With r2SCAN+rVV10, we obtain for C₁₁H₁₁N₅O₄ (space group P1̄) a bulk modulus of 16 GPa. With r2SCAN, we obtain for GaIr₂Ti₃ (space group P4/mmm) an interband ε2 (3 eV) of 21 and an interband ε2 (5 eV) of 15. With r2SCAN, we obtain for Ge₂MnS₁₄Y₆ (space group P3) a field gradient Vzz (Mn) of -0.31 ×10²¹ V/m², a field gradient's asymmetry (Mn) of 0.00, a quadrupole coupling size (Mn) of 2.46 MHz and a highest NQR line (Mn) of 0.738 MHz. With r2SCAN, we obtain for LaNi₂Pt (space group R3̄m) an interband ε2 (0.5 eV) of 33, an interband ε2 (0.75 eV) of 24, an interband ε2 (1 eV) of 29, an interband ε2 (1.25 eV) of 21, an interband ε2 (1.5 eV) of 14 and an interband ε2 (2 eV) of 17.